formula, space group, case, method, work function [eV]
Y3ZrN4, Cmmm, "(110) surface, outermost layer a half-occupied layer of Y, subsurface 2 N", r2SCAN meta-GGA, 3.31